1. Mn2CoAl3 (P4/mmm): MACE-MPA-0 (machine-learned potential) (remark: without LO-TO splitting) highest optical phonon frequency at Γ 317 cm-1